Simulation summary

With PBEsol on HSE06 geometries, we obtain for Cu on Si's site in diamond cubic Si (Fd-3m) (charge 0, spin 1/2, about Cs symmetry, nucleus: Si with 4 Si at 2.36 to 2.37 Å, 3.87 Å from the atom with the most spin, mean of 2 alike) (remark: not the lowest state that a search found; not HSE06's ground state; a mean over unlike nuclei or directions; may be spin-contaminated; sensitive to the k-mesh) a local spin population from Voronoi analysis of 0.016 electrons.